| Formula | Symmetry | Theory | Remark | Density of states within about 0.2 eV of the Fermi level [states/eV per atom] |
|---|---|---|---|---|
| B19 TiAu | Pmma | DFT-HSE06 | doubtful: the average over energy may be far from the value at the Fermi level itself, and can even change the other way | 0.509 |
| Zr2CdN | Cmcm | rev-vdW-DF2 | - | 0.534 |